Computed values

Task: estimate the r2SCAN+rVV10 result for the W<sub>As</sub> defect in monoclinic As<sub>2</sub>Te<sub>3</sub> (4i lattice site, nearest-neighbour shell of 6 Te atoms, mean separation 2.87 Å) (remark: this charge state isn't settled).
Answer: d<sub>min</sub>(W–Te), q = +3 2.54 Å, off-center displacement of W (charge state +3) 0.01 Å, d<sub>min</sub>(W–Te), q = +2 2.66 Å, off-center displacement of W (charge state +2) 0.12 Å, d<sub>min</sub>(W–Te), q = +1 2.73 Å and off-center displacement of W (charge state +1) 0.15 Å

Q: What does DD-RSH-CAM give for the W<sub>Mo</sub> defect in 2H-MoTe<sub>2</sub> in P6<sub>3</sub>/mmc, No. 194?
A: The d<sub>min</sub>(W–Te), q = 0 is 2.71 Å and the off-center displacement of W (charge state 0) is 0.00 Å.